{"compound": "vitreous La2Si2O7", "system": "one H2O molecule, at one cell's bottleneck, in a ring of 2 La, 3 Si and 5 O atoms, centred 1.29 Å from the nearest atom of the undisturbed glass, closest contact H to O 1.82 Å", "method": "r²SCAN+rVV10", "remark": "a learned potential made the glass; bonds of the glass change; for the intact gas, which may also react with the glass; a lower path may be missing", "hopping distance for the barrier crossing [Å]": 2.3, "maximum displacement of any glass atom between the initial and final states of the hop [Å]": 0.8, "hopping barrier for that one jump from its shallower minimum, using coarser settings [eV]": 0.31, "single-jump Ea from the more stable side (coarser settings) [eV]": 0.64}
{"compound": "Si(100)(2×1)-Br (one Br atop each dimer atom) with 1.7 F per nm² substituted for Br", "system": "reaction Br(surface) + HF(g) → F(surface) + HBr(g), 1.18 nm² surface cell", "method": "(RPA+rSE)@PBEsol//r²SCAN+rVV10", "remark": "r2SCAN+rVV10 missed its lab check on metals", "average reaction energy from zero to this coverage [eV]": -0.21}
{"compound": "ordered Mg0.5Zn0.5Se", "space_group": "P-4m2, no. 115", "system": "W_Zn center, ordered alloy", "method": "HSE06", "W–Se nearest-neighbour bond length for charge +1 [Å]": 2.49, "W displacement from the ideal lattice site, charge state +1 [Å]": 0.10, "W–Se nearest-neighbour bond length for charge 0 [Å]": 2.55, "W displacement from the ideal lattice site, charge state 0 [Å]": 0.02, "W–Se nearest-neighbour bond length for charge -1 [Å]": 2.53, "W displacement from the ideal lattice site, charge state -1 [Å]": 0.62}
{"compound": "bare NbN(100) following hydrogen adsorption, 20.6 × 10¹⁴ cm⁻² H added", "system": "reaction H(g) → H(surface), 0.78 nm² surface cell", "method": "rev-vdW-DF2//r²SCAN+rVV10", "remark": "not checked against measurements; a rebuilt layer, which a real surface needn't reach", "average reaction energy from zero to this coverage [eV]": -2.54}
{"compound": "ordered Hf0.5Zr0.5O2", "space_group": "Pc, no. 7", "system": "(Sc_Hf–H_i) defect complex, polar orthorhombic phase, Hf and Zr in alternate (001) planes, charge -1, spin 1/2, about C1 symmetry, nucleus: Zr with 7 O at 2.04 to 2.29 Å, 3.55 Å from the atom with the most spin", "method": "HSE06", "remark": "this charge is never the stable one", "Voronoi spin population of the atom [electrons]": 0.008, "spin-up minus spin-down s occupation in the atom's PAW sphere [electrons]": 0.003, "integrated d spin density inside the atomic PAW sphere [electrons]": 0.006}
{"compound": "Mo(PF3)6 adsorbed on Mo/Si-terminated tetragonal MoSi2(110)", "method": "optB88-vdW//rev-vdW-DF2", "remark": "the same calculation in rev-vdW-DF2 missed its lab check", "adsorption energy, with more negative values meaning stronger binding [eV]": -0.79, "formation energy relative to Mo(s), HF(g), PH3(g) and H2(g) [eV]": -13.19}
{"compound": "hydroxylated anatase TiO2(001) at a terminal OH coverage of 4.7 nm⁻²", "system": "surface Ti atom (bonded to 6 O; 1.5 Å below the adsorbate-free surface's top heavy atom) beside intact adsorbed HfI4, at a coverage of 0.78/nm²", "method": "r²SCAN on r²SCAN+rVV10 geometries", "remark": "the real surface's full reconstruction is left out", "Bader charge on Ti in the ground state [e]": 2.33}
{"compound": "4H-silicon carbide", "system": "(Cl_C–Mg_Si) defect complex, 4H polytype, charge 0, spin 1/2, on the hexagonal site of C and the quasi-cubic site of Si, about C1 symmetry, nucleus: Si with 4 C at 1.88 to 1.89 Å and 1 Si at 2.61 Å, 2.61 Å from the atom with the most spin", "method": "HSE06", "remark": "the isotropic part lacks core polarization", "isotropic hyperfine interaction with the ²⁹Si nucleus [MHz]": -29.9, "axial spin-dipolar term b of the ²⁹Si A-tensor (A∥ = a_iso + 2b) [MHz]": -1.39}